DFT results

According to HSE03, trigonal SrMgCu2Zn2 [P-3m1, no. 164] has a N(E) within ~0.2 eV of EF of 0.388 states/eV per atom.